Relaxed structures from a DFT study of Mg on Sc's site next to N on O's site in Sc2O3 (Ia-3)

They can include metastable forms, forms that only their symmetry keeps from distorting, and reference structures, such as a clean host or a free molecule. Many lattices were held, and may come from another functional. Learned potentials proposed many of the starting structures, and made any amorphous part.

A supercell with the defect (1 Mg, 1 N, 47 O and 31 Sc atoms, charge +1, net moment 1 μB), relaxed in r2SCAN:
80
Lattice="0 9.8337 0 0 0 -9.8337 -9.8337 0 0" pbc="T T T"
Sc -9.823 0.01 -9.828
Sc -4.863 0.084 -9.793
Sc -2.425 2.133 -9.814
Sc -7.394 2.806 -9.833
Sc -4.922 4.946 -9.812
Sc -7.475 7.659 -9.762
O -6.296 1.305 -8.859
O -3.543 3.639 -8.888
O -8.453 6.191 -8.88
O -1.406 8.546 -8.9
O -5.879 8.46 -8.666
O -3.974 6.32 -8.555
O -0.94 1.384 -8.535
O -8.903 3.528 -8.538
O -3.631 0.954 -8.418
O -6.21 3.99 -8.431
O -1.301 5.856 -8.446
O -8.566 8.874 -8.403
Sc -4.927 2.48 -7.698
Sc -0.033 7.368 -7.706
Sc -7.037 0.001 -7.377
Sc -7.734 4.91 -7.368
Sc -2.809 4.916 -7.374
Sc -2.095 9.83 -7.371
Sc -4.925 7.355 -7.056
Sc -0.027 2.456 -7.033
O -8.558 0.953 -6.334
O -1.296 3.975 -6.305
O -6.209 5.843 -6.32
O -3.621 8.862 -6.339
O -3.974 3.512 -6.2
O -8.903 6.297 -6.207
O -0.936 8.447 -6.209
O -5.875 1.378 -6.104
O -8.447 3.628 -5.857
O -3.541 6.193 -5.865
O -6.298 8.527 -5.911
O -1.401 1.282 -5.845
Sc -7.455 2.159 -4.966
Sc -4.868 9.761 -4.963
Sc -2.457 2.8 -4.909
Sc -4.919 4.89 -4.934
Sc -0.011 4.92 -4.911
Sc -7.39 7.031 -4.92
Sc -2.429 7.697 -4.933
Sc -9.817 9.819 -4.914
O -3.568 1.285 -3.964
O -1.372 6.202 -3.977
O -8.469 8.52 -4.008
O -6.289 3.513 -3.931
O -5.847 6.267 -3.653
O -3.907 8.392 -3.665
O -8.815 1.399 -3.634
O -0.928 3.511 -3.627
O -3.608 3.993 -3.523
O -8.531 5.836 -3.533
O -1.272 8.9 -3.516
N -5.921 0.481 -2.995
Sc -9.807 7.375 -2.813
Sc -4.849 2.519 -2.711
Sc -2.798 0.001 -2.462
Sc -7.02 4.921 -2.46
Sc -2.078 4.915 -2.461
Mg -8.008 9.821 -2.445
Sc -4.841 7.319 -2.189
Sc -9.804 2.451 -2.099
O -6.017 9.388 -1.941
O -1.273 0.93 -1.396
O -8.532 3.996 -1.381
O -3.619 5.853 -1.407
O -5.849 3.586 -1.259
O -0.935 6.315 -1.286
O -8.828 8.42 -1.264
O -3.906 1.44 -1.242
O -6.291 6.345 -0.991
O -3.592 8.551 -0.953
O -8.472 1.306 -0.896
O -1.375 3.627 -0.938
Sc -0.017 4.905 -0.001
Sc -2.458 7.037 -0.006

A supercell with the defect (1 Mg, 1 N, 47 O and 31 Sc atoms, charge +1, net moment 1 μB), relaxed in HSE06:
80
Lattice="0 9.8337 0 0 0 -9.8337 -9.8337 0 0" pbc="T T T"
Sc -9.825 0.01 -9.826
Sc -4.86 0.087 -9.792
Sc -2.424 2.135 -9.816
Sc -7.393 2.807 -9.832
Sc -4.919 4.944 -9.813
Sc -7.478 7.655 -9.756
O -6.293 1.307 -8.856
O -3.542 3.639 -8.884
O -8.455 6.189 -8.875
O -1.407 8.546 -8.896
O -5.883 8.466 -8.664
O -3.972 6.318 -8.555
O -0.945 1.382 -8.535
O -8.9 3.531 -8.538
O -3.631 0.958 -8.42
O -6.209 3.989 -8.434
O -1.301 5.86 -8.447
O -8.566 8.869 -8.402
Sc -4.925 2.481 -7.697
Sc -0.034 7.368 -7.702
Sc -7.037 0.001 -7.376
Sc -7.732 4.911 -7.368
Sc -2.806 4.915 -7.374
Sc -2.098 9.83 -7.37
Sc -4.923 7.354 -7.056
Sc -0.028 2.457 -7.037
O -8.559 0.958 -6.335
O -1.296 3.972 -6.303
O -6.208 5.844 -6.316
O -3.623 8.86 -6.337
O -3.972 3.514 -6.2
O -8.9 6.295 -6.208
O -0.941 8.448 -6.208
O -5.88 1.374 -6.103
O -1.399 1.283 -5.851
O -8.449 3.63 -5.863
O -3.54 6.192 -5.869
O -6.296 8.525 -5.913
Sc -7.46 2.163 -4.971
Sc -4.868 9.759 -4.96
Sc -2.456 2.798 -4.91
Sc -4.916 4.89 -4.933
Sc -0.011 4.919 -4.912
Sc -7.39 7.029 -4.92
Sc -2.429 7.696 -4.932
Sc -9.819 9.819 -4.915
O -3.567 1.285 -3.962
O -1.371 6.201 -3.975
O -8.478 8.515 -4.011
O -6.29 3.508 -3.928
O -5.847 6.261 -3.652
O -3.904 8.391 -3.666
O -8.816 1.401 -3.638
O -0.931 3.515 -3.626
O -3.608 3.989 -3.525
O -8.53 5.838 -3.537
O -1.273 8.896 -3.518
N -5.912 0.477 -2.987
Sc -9.808 7.373 -2.813
Sc -4.85 2.515 -2.712
Sc -2.796 0.001 -2.463
Sc -7.021 4.92 -2.461
Sc -2.079 4.914 -2.462
Mg -8.017 9.821 -2.445
Sc -4.839 7.318 -2.191
Sc -9.806 2.453 -2.099
O -6.01 9.396 -1.954
O -1.274 0.931 -1.393
O -8.531 3.994 -1.379
O -3.619 5.857 -1.406
O -5.849 3.59 -1.261
O -0.939 6.313 -1.286
O -8.824 8.417 -1.26
O -3.904 1.44 -1.242
O -6.29 6.35 -0.992
O -3.595 8.552 -0.956
O -8.481 1.311 -0.892
O -1.373 3.627 -0.941
Sc -0.017 4.906 0
Sc -2.458 7.038 -0.005

A supercell with the defect (1 Mg, 1 N, 47 O and 31 Sc atoms, charge +1, net moment 1 μB), relaxed in PBEsol:
80
Lattice="0 9.8337 0 0 0 -9.8337 -9.8337 0 0" pbc="T T T"
Sc -9.822 0.009 -9.828
Sc -4.858 0.086 -9.785
Sc -2.424 2.127 -9.814
Sc -7.396 2.813 -9.831
Sc -4.923 4.943 -9.811
Sc -7.478 7.653 -9.753
O -6.293 1.307 -8.854
O -3.545 3.638 -8.886
O -8.458 6.188 -8.874
O -1.406 8.544 -8.898
O -5.882 8.463 -8.664
O -3.974 6.316 -8.555
O -0.94 1.379 -8.535
O -8.903 3.532 -8.537
O -3.629 0.959 -8.42
O -6.211 3.99 -8.434
O -1.303 5.857 -8.448
O -8.568 8.868 -8.402
Sc -4.928 2.483 -7.702
Sc -0.035 7.368 -7.708
Sc -7.033 0 -7.376
Sc -7.739 4.909 -7.366
Sc -2.815 4.916 -7.373
Sc -2.092 9.829 -7.37
Sc -0.028 2.455 -7.03
Sc -4.924 7.354 -7.05
O -8.56 0.956 -6.333
O -1.298 3.973 -6.302
O -6.21 5.843 -6.317
O -3.621 8.858 -6.336
O -3.974 3.515 -6.2
O -8.903 6.292 -6.208
O -0.939 8.449 -6.209
O -5.879 1.377 -6.104
O -1.401 1.284 -5.851
O -8.451 3.627 -5.86
O -3.543 6.193 -5.868
O -6.297 8.525 -5.915
Sc -7.458 2.158 -4.966
Sc -4.871 9.764 -4.962
Sc -2.456 2.807 -4.91
Sc -4.919 4.89 -4.933
Sc -0.012 4.92 -4.91
Sc -7.392 7.023 -4.922
Sc -2.431 7.703 -4.932
Sc -9.821 9.819 -4.916
O -3.562 1.285 -3.964
O -1.371 6.203 -3.976
O -8.479 8.512 -4.018
O -6.289 3.517 -3.928
O -5.849 6.264 -3.653
O -3.905 8.394 -3.664
O -8.824 1.405 -3.64
O -0.931 3.517 -3.625
O -3.607 3.994 -3.529
O -8.531 5.837 -3.537
O -1.274 8.898 -3.519
N -5.903 0.49 -3.005
Sc -9.808 7.373 -2.819
Sc -4.849 2.516 -2.714
Sc -2.805 0 -2.462
Sc -7.016 4.92 -2.46
Sc -2.073 4.914 -2.463
Mg -8.003 9.825 -2.455
Sc -4.832 7.308 -2.186
Sc -9.808 2.453 -2.092
O -5.983 9.419 -1.948
O -1.273 0.928 -1.391
O -8.534 3.997 -1.378
O -3.618 5.852 -1.404
O -5.852 3.585 -1.259
O -0.938 6.312 -1.286
O -8.816 8.416 -1.263
O -3.903 1.437 -1.241
O -6.287 6.343 -0.992
O -3.596 8.548 -0.955
O -8.479 1.314 -0.89
O -1.374 3.626 -0.94
Sc -0.019 4.904 -0.001
Sc -2.457 7.031 -0.004

A supercell with the defect (1 Mg, 1 N, 47 O and 31 Sc atoms, charge +1, net moment 1 μB), relaxed in RPBE:
80
Lattice="0 9.8337 0 0 0 -9.8337 -9.8337 0 0" pbc="T T T"
Sc -9.82 0.009 -9.83
Sc -4.862 0.086 -9.787
Sc -2.423 2.134 -9.812
Sc -7.395 2.806 -9.832
Sc -4.923 4.945 -9.811
Sc -7.47 7.66 -9.763
O -6.305 1.303 -8.859
O -3.535 3.642 -8.891
O -8.442 6.186 -8.883
O -1.415 8.551 -8.906
O -5.872 8.453 -8.671
O -3.977 6.327 -8.56
O -0.935 1.389 -8.538
O -8.907 3.521 -8.541
O -3.634 0.954 -8.408
O -6.206 3.994 -8.424
O -1.297 5.853 -8.438
O -8.569 8.876 -8.396
Sc -4.929 2.481 -7.695
Sc -0.032 7.368 -7.707
Sc -7.038 0.001 -7.377
Sc -7.734 4.909 -7.367
Sc -2.809 4.916 -7.373
Sc -2.095 9.829 -7.37
Sc -4.927 7.356 -7.058
Sc -0.025 2.456 -7.031
O -8.561 0.95 -6.34
O -1.293 3.977 -6.311
O -6.205 5.839 -6.327
O -3.627 8.863 -6.348
O -3.977 3.505 -6.195
O -8.907 6.303 -6.205
O -0.932 8.44 -6.206
O -5.87 1.386 -6.097
O -8.436 3.631 -5.852
O -3.533 6.189 -5.863
O -6.309 8.529 -5.911
O -1.41 1.278 -5.841
Sc -7.451 2.155 -4.959
Sc -4.874 9.762 -4.961
Sc -2.457 2.8 -4.908
Sc -4.92 4.89 -4.934
Sc -0.011 4.918 -4.91
Sc -7.391 7.03 -4.921
Sc -2.429 7.697 -4.935
Sc -9.818 9.819 -4.914
O -3.562 1.28 -3.968
O -1.38 6.197 -3.98
O -8.459 8.523 -4.014
O -6.298 3.519 -3.928
O -5.845 6.276 -3.658
O -3.907 8.383 -3.668
O -8.822 1.409 -3.636
O -0.925 3.502 -3.63
O -3.613 3.996 -3.518
O -8.535 5.833 -3.527
O -1.267 8.902 -3.508
N -5.925 0.488 -3.007
Sc -9.806 7.375 -2.813
Sc -4.855 2.513 -2.713
Sc -2.799 0 -2.462
Sc -7.019 4.921 -2.46
Sc -2.079 4.914 -2.463
Mg -8.006 9.825 -2.452
Sc -4.84 7.316 -2.188
Sc -9.805 2.452 -2.097
O -6.008 9.398 -1.943
O -1.267 0.925 -1.403
O -8.537 4.001 -1.388
O -3.623 5.848 -1.415
O -5.849 3.574 -1.254
O -0.932 6.326 -1.282
O -8.82 8.413 -1.265
O -3.906 1.449 -1.238
O -6.297 6.341 -0.992
O -3.589 8.554 -0.95
O -8.461 1.303 -0.892
O -1.384 3.632 -0.936
Sc -0.017 4.906 -0.001
Sc -2.458 7.038 -0.006
